| Compound | Symmetry | Case | Method | Surface energy σ [J/m^2] |
|---|---|---|---|---|
| (1 0 1)-oriented Cs₂Bi₂MnS₅ surface | Pnma | top layer S, then Mn | r²SCAN+rVV10 | 0.48 |